First-principles data

[rev-vdW-DF2] CH3CH2I* → CH3CHI* + H* on Ir(111) already carrying 7.8 × 10¹⁴ CO/cm², periodic surface cell of 1.03 square nanometres (remark: this method missed its lab check on clean surfaces' barriers; the barrier may be too high, as the path starts above the reactants' lowest state; the layer rearranges into a higher form than its reference, and a lower one may exist): energy of the transition state relative to the gas-phase reactant = 0.74 eV, energy of the transition state less that on the clean surface, both relative to the gas = 1.11 eV
[optB88-vdW//rev-vdW-DF2] N2H4* → NH2NH* + H* on Ru(10-15) already carrying 8.9 × 10¹⁴ NH/cm², periodic surface cell of 1.35 square nanometres (remark: the same calculation in rev-vdW-DF2 missed its lab check on clean surfaces' barriers; any barrier to entering the layer is left out): energy of the transition state relative to the gas-phase reactant = -0.22 eV
[optB88-vdW//rev-vdW-DF2] the reaction HI* → H* + I* on Si-terminated tetragonal WSi2(112) precovered with 14.5 O per nm², 1.24 nm² cell (remark: the same calculation in rev-vdW-DF2 missed its lab check on clean surfaces' barriers; the layer has a lower arrangement that the search missed; the barrier may be too high, as the path starts above the reactants' lowest state; the surface itself rearranges; the layer rearranges into a higher form than its reference, and a lower one may exist; may include a further rebuilding of the surface): energy of the transition state relative to the gas-phase reactant = 1.71 eV
[RPBE//rev-vdW-DF2] reaction Ti(CH3CH(CH3)O)4* → Ti(CH3CH(CH3)O)3* + CH3CH(CH3)O* on Si-terminated C54-TiSi2(111) precovered with 2.8 CH3CH(CH3)O per nm², periodic surface cell of 1.82 square nanometres (remark: the surface itself rearranges; the search may have missed a lower arrangement of the layer): energy of the transition state relative to the gas-phase reactant = 4.03 eV
[RPBE//rev-vdW-DF2] the reaction RuF5* → RuF4* + F* on Ru/Si-terminated CsCl-type RuSi(110) precovered with 16.5 Ru per nm², 0.97 nm² cell: energy of the transition state relative to the gas-phase reactant = -3.56 eV
[rev-vdW-DF2] the reaction N2H4* → NH2NH* + H* on Mo(110) precovered with 3.6 PF3 per nm², 1.12 nm² cell (remark: this method missed its lab check on clean surfaces' barriers; the barrier may be too high, as the path starts above the reactants' lowest state; any barrier to entering the layer is left out): energy of the transition state relative to the gas-phase reactant = -1.50 eV
[RPBE//rev-vdW-DF2] reaction ScCp3* → Sc(cyclo[CCHCHCHCH])Cp2* + H* on Al/Sc-terminated Al3Sc(111) precovered with 3.4 C2H5 per nm², periodic surface cell of 2.03 square nanometres (remark: the surface itself rearranges; the layer rearranges into a higher form than its reference, and a lower one may exist; any barrier to entering the layer is left out): energy of the transition state relative to the gas-phase reactant = 2.13 eV
[RPBE//rev-vdW-DF2] the reaction Ni(CH2CHCH2)(Cp)* → Ni(CH2CHCH2)* + (Cp)* on Si-terminated NiSi2(111) precovered with 5.2 CH2CHCH2 per nm², 1.15 nm² cell (remark: counts from the reactant's rearranged layer; the top may be too high, as its layer is in a higher form than the reactant's; the search may have missed a lower arrangement of the layer; a lower path may have been missed; only an estimate, as no saddle converged): energy of the transition state relative to the gas-phase reactant = 5.54 eV
[rev-vdW-DF2] bond scission of adsorbed Rh(CH2CHCH2)3 that gives Rh(CH2CHCH2)2(CH2CHCH)* and H* on rhodium (100) (remark: this method missed its lab check; it probably has a faster way to split): energy of the transition state relative to the gas-phase reactant = -3.97 eV
[RPBE//rev-vdW-DF2] reaction Al(iPr-amd)I2* → Al(iPr-amd)I* + I* on Al/Cu-terminated θ-CuAl2(101), iPr-amd: N,N'-diisopropylacetamidinate (remark: the top lies below the separated reactants or products): energy of the transition state relative to the gas-phase reactant = 0.60 eV
[rev-vdW-DF2] reaction Ru(acac)2(CO)2* → Ru(acac)(CO)2* + acac* on Al-terminated RuAl(100) precovered with 11.2 H per nm², 1.61 nm² cell, acac: acetylacetonate (remark: this method missed its lab check on clean surfaces' barriers; any barrier to entering the layer is left out; the saddle is mainly another motion than the bond's breaking): energy of the transition state relative to the gas-phase reactant = -4.57 eV
[optB88-vdW//rev-vdW-DF2] reaction Co(tmeda)Cl2* → CoCl2* + tmeda* on Si-terminated CoSi2(111) precovered with 16.1 Si per nm², 1.49 nm² cell, tmeda: tetramethylethylenediamine (remark: the same calculation in rev-vdW-DF2 missed its lab check on clean surfaces' barriers; only an estimate, as no saddle converged; a reactant or product has no intact minimum): energy of the transition state relative to the gas-phase reactant = -1.53 eV